Simulation summary

| crystal | case | theory | remark | result |
|---|---|---|---|---|
| nitrogen–neon neutral-atom pair in isolation | N → Ne (at rest), vs. E_lab, classical scattering on the repulsive part of V(r), lowest state found | scalar-relativistic r²SCAN | not checked against measurements | nuclear stopping cross-section Sn(E) at E = 169 eV 117 eV Å²; nuclear stopping cross-section Sn(E) at E = 508 eV 188 eV Å²; nuclear stopping cross-section Sn(E) at E = 1694 eV 264 eV Å²; nuclear stopping cross-section Sn(E) at E = 5082 eV 274 eV Å² |
| nickel–zinc neutral-atom pair in isolation | Zn → Ni (at rest), vs. E_lab, classical scattering on the repulsive part of V(r), lowest state found | scalar-relativistic r²SCAN | not checked against measurements | nuclear stopping cross-section Sn(E) at E = 211 eV 367 eV Å²; nuclear stopping cross-section Sn(E) at E = 634 eV 689 eV Å²; nuclear stopping cross-section Sn(E) at E = 2114 eV 1210 eV Å²; nuclear stopping cross-section Sn(E) at E = 6342 eV 1870 eV Å² |
| scandium–molybdenum neutral-atom pair in isolation | Mo → Sc (at rest), vs. E_lab, classical scattering on the repulsive part of V(r), lowest state found | scalar-relativistic r²SCAN | not checked against measurements | nuclear stopping cross-section Sn(E) at E = 313 eV 516 eV Å²; nuclear stopping cross-section Sn(E) at E = 940 eV 981 eV Å²; nuclear stopping cross-section Sn(E) at E = 3134 eV 1790 eV Å²; nuclear stopping cross-section Sn(E) at E = 9403 eV 2660 eV Å² |
| an isolated pair of neutral Zr and Cd atoms | lowest electronic state found, classical scattering by the repulsive part of the potential, Cd striking Zr at rest, by laboratory energy | scalar-relativistic r²SCAN | not checked against measurements | nuclear stopping cross-section Sn(E) at E = 223 eV 558 eV Å²; nuclear stopping cross-section Sn(E) at E = 670 eV 1050 eV Å²; nuclear stopping cross-section Sn(E) at E = 2232 eV 2000 eV Å²; nuclear stopping cross-section Sn(E) at E = 6697 eV 3210 eV Å² |
| Ta–Ta pair (neutral atoms, isolated) | lowest electronic state found, classical scattering by the repulsive part of the potential, Ta striking Ta at rest, by laboratory energy | scalar-relativistic r²SCAN | not checked against measurements | nuclear stopping cross-section Sn(E) at E = 200 eV 491 eV Å²; nuclear stopping cross-section Sn(E) at E = 600 eV 1020 eV Å²; nuclear stopping cross-section Sn(E) at E = 2000 eV 2080 eV Å²; nuclear stopping cross-section Sn(E) at E = 6000 eV 3740 eV Å² |
| calcium–arsenic neutral-atom pair in isolation | Ca → As (at rest), vs. E_lab, classical scattering on the repulsive part of V(r), lowest state found | scalar-relativistic r²SCAN | not checked against measurements | nuclear stopping cross-section Sn(E) at E = 153 eV 272 eV Å²; nuclear stopping cross-section Sn(E) at E = 460 eV 481 eV Å²; nuclear stopping cross-section Sn(E) at E = 1535 eV 783 eV Å²; nuclear stopping cross-section Sn(E) at E = 4605 eV 1160 eV Å² |
| helium–technetium neutral-atom pair in isolation | He → Tc (at rest), vs. E_lab, classical scattering on the repulsive part of V(r), lowest state found | scalar-relativistic r²SCAN | not checked against measurements | nuclear stopping cross-section Sn(E) at E = 104 eV 12.2 eV Å²; nuclear stopping cross-section Sn(E) at E = 312 eV 18.9 eV Å²; nuclear stopping cross-section Sn(E) at E = 1041 eV 25.8 eV Å²; nuclear stopping cross-section Sn(E) at E = 3123 eV 27.0 eV Å² |
| boron–iodine neutral-atom pair in isolation | B → I (at rest), vs. E_lab, classical scattering on the repulsive part of V(r), lowest state found | scalar-relativistic r²SCAN | not checked against measurements | nuclear stopping cross-section Sn(E) at E = 109 eV 46.4 eV Å²; nuclear stopping cross-section Sn(E) at E = 326 eV 75.0 eV Å²; nuclear stopping cross-section Sn(E) at E = 1085 eV 114 eV Å²; nuclear stopping cross-section Sn(E) at E = 3256 eV 142 eV Å² |
| an isolated pair of neutral He and Ba atoms | lowest electronic state found, classical scattering by the repulsive part of the potential, Ba striking He at rest, by laboratory energy | scalar-relativistic r²SCAN | not checked against measurements | nuclear stopping cross-section Sn(E) at E = 3531 eV 396 eV Å²; nuclear stopping cross-section Sn(E) at E = 10593 eV 587 eV Å²; nuclear stopping cross-section Sn(E) at E = 35309 eV 765 eV Å²; nuclear stopping cross-section Sn(E) at E = 105928 eV 859 eV Å² |
| niobium–bismuth neutral-atom pair in isolation | Bi → Nb (at rest), vs. E_lab, classical scattering on the repulsive part of V(r), lowest state found | scalar-relativistic r²SCAN | not checked against measurements | nuclear stopping cross-section Sn(E) at E = 325 eV 818 eV Å²; nuclear stopping cross-section Sn(E) at E = 975 eV 1550 eV Å²; nuclear stopping cross-section Sn(E) at E = 3249 eV 2920 eV Å²; nuclear stopping cross-section Sn(E) at E = 9748 eV 4860 eV Å² |
| scandium–hafnium neutral-atom pair in isolation | Sc → Hf (at rest), vs. E_lab, classical scattering on the repulsive part of V(r), lowest state found | scalar-relativistic r²SCAN | not checked against measurements | nuclear stopping cross-section Sn(E) at E = 125 eV 166 eV Å²; nuclear stopping cross-section Sn(E) at E = 376 eV 313 eV Å²; nuclear stopping cross-section Sn(E) at E = 1252 eV 580 eV Å²; nuclear stopping cross-section Sn(E) at E = 3756 eV 920 eV Å² |
| boron–rhenium neutral-atom pair in isolation | Re → B (at rest), vs. E_lab, classical scattering on the repulsive part of V(r), lowest state found | scalar-relativistic r²SCAN | not checked against measurements | nuclear stopping cross-section Sn(E) at E = 1823 eV 475 eV Å²; nuclear stopping cross-section Sn(E) at E = 5468 eV 837 eV Å²; nuclear stopping cross-section Sn(E) at E = 18225 eV 1350 eV Å²; nuclear stopping cross-section Sn(E) at E = 54676 eV 1850 eV Å² |